Computed values

compound	system	functional	TS bond length of the new H-C bond [Å]	TS bond length of the new Al-O bond [Å]	TS bond length of the scissile O-H bond [Å]	TS bond length of the scissile Al-C bond [Å]	imaginary wavenumber of the transition state (lower limit) [cm-1]
Si(100)-(2×1) with one Si–OH and one Si–H on every dimer (same-side OH ordering along the row)	reaction O-H* + AlMe2(OiPr) → O-AlMe(OiPr)* + CH4 (first ligand exchange), lateral cell size 1.18 nm²	r2SCAN+rVV10	1.51	1.84	1.17	2.09	1149